HSE06 predicts that trigonal potassium hexafluorogermanate has a theoretical band-gap energy of 8.74 eV.
HSE06 predicts that rhombohedral Zr2CO2 (#166) has a theoretical band-gap energy of 1.63 eV.
r²SCAN gives monoclinic AgAsP3Br (#4) a theoretical band-gap energy of 0.63 eV.
HSE06 predicts that rhombohedral uranium oxytetrafluoride (#160) has a theoretical band-gap energy of 4.78 eV.
r²SCAN gives hexagonal Ta3W2B4C3 (#187) a theoretical band-gap energy of 0.00 eV.
PBE predicts that monoclinic SiB2O5 (#5) has a theoretical band-gap energy of 6.15 eV.
DD-r²SCANH with spin-orbit coupling gives CdInAlTe4 (I-4) a theoretical band-gap energy of 2.20 eV.
HSE06 predicts that monoclinic Cu2Zn2Al4Te9 (#5) has a theoretical band-gap energy of 2.23 eV.
r²SCAN+rVV10 gives monoclinic RbCuBr2Cl3 (#15) a theoretical band-gap energy of 0.84 eV.
r²SCAN gives tetragonal Sr2GaOsO6 (#123) a theoretical band-gap energy of 0.72 eV.
PBE predicts that orthorhombic NbNiGa (#63) has a theoretical band-gap energy of 0.00 eV.
HSE06 predicts that Mg2Al2SbSe5 (R-3m) has a theoretical band-gap energy of 1.08 eV.
HSE06 predicts that tetragonal LiMnBi (#129) has a theoretical band-gap energy of 0.88 eV.
HSE06 gives hexagonal NaLuTe2 (#194) a theoretical band-gap energy of 1.70 eV.
r²SCAN+rVV10 predicts that TiFe2BeP (P4/nmm) (no spin) has a theoretical band-gap energy of 0.00 eV.
HSE06 gives Ag3LuTe3 (R-3c) a theoretical band-gap energy of 0.91 eV.
HSE06 predicts that Na8O(PO4)2 (R-3) has a theoretical band-gap energy of 3.68 eV.
HSE06 predicts that tetragonal KLiUF8 (#82) has a theoretical band-gap energy of 4.68 eV.
G0W0 with spin-orbit coupling gives tetragonal actinium oxyiodide (#129) a theoretical band-gap energy of 5.37 eV.
an optimally tuned hybrid gives orthorhombic calcium carbonate (#63) a theoretical band-gap energy of 8.72 eV.
DD-r²SCANH with spin-orbit coupling predicts that tetragonal lead lutetium tantalate (#79) has a theoretical band-gap energy of 3.73 eV.
DD-r²SCANH predicts that LiBe(CO3)F (R3) has a theoretical band-gap energy of 11.58 eV.
HSE06 gives rhombohedral NaSbSe2 (#166) a theoretical band-gap energy of 1.15 eV. Experiment gives NaSbSe2 (Fm-3m) a band gap of 1.3 eV (298 K, approximate).
HSE06 gives monoclinic Na2NiCo2S4 (#12) a theoretical band-gap energy of 2.22 eV.
rev-vdW-DF2 gives cubic In2ZrBr6 (#225) a theoretical band-gap energy of 2.44 eV.
HSE06 gives Rb2HgF4 (I4/mmm) a theoretical band-gap energy of 3.62 eV.
PBE0 gives monoclinic Sr3SmZr4F25 (#8) (remark: 4f levels left out) a theoretical band-gap energy of 9.06 eV.
HSE06 with spin-orbit coupling predicts that cubic ZnNiTe (#216) has a theoretical band-gap energy of 0.00 eV.
rev-vdW-DF2 predicts that RbHS·H2O (Cmc21) has a theoretical band-gap energy of 3.43 eV.
HSE06 predicts that monoclinic LiLaO2 (#14) has a theoretical band-gap energy of 5.19 eV.
DD-r²SCANH with spin-orbit coupling predicts that hexagonal PaO2Cl (#194) has a theoretical band-gap energy of 4.49 eV.
PBE gives hexagonal Li2Pd (#191) a theoretical band-gap energy of 0.00 eV.